Calculated properties

K2SnBi (space group Pbcm) (crystal structure from r2SCAN, cell edges c, a, b in order of increasing length) was studied in LAK (remark: without dispersion, so weakly bound layers or chains may lie too far apart), where its specific Sharvin conductance, (001) plane equals 0.170 ×10¹⁵ S/m², its specific Sharvin conductance, (100) plane equals 0.0257 ×10¹⁵ S/m², its specific Sharvin conductance, (010) plane equals 0.0271 ×10¹⁵ S/m², its specific Sharvin conductance, (110) plane equals 0.0282 ×10¹⁵ S/m², its specific Sharvin conductance, (101) plane equals 0.127 ×10¹⁵ S/m² and its specific Sharvin conductance, (011) plane equals 0.155 ×10¹⁵ S/m².
Y3Tl5 (space group Cmcm) (r2SCAN structure, axes b < a < c) was studied in r2SCAN with spin–orbit coupling, where its specific Sharvin conductance, (001) plane equals 0.252 ×10¹⁵ S/m², its specific Sharvin conductance, (100) plane equals 0.294 ×10¹⁵ S/m², its specific Sharvin conductance, (010) plane equals 0.257 ×10¹⁵ S/m², its specific Sharvin conductance, (110) plane equals 0.275 ×10¹⁵ S/m², its specific Sharvin conductance, (101) plane equals 0.267 ×10¹⁵ S/m² and its specific Sharvin conductance, (011) plane equals 0.268 ×10¹⁵ S/m².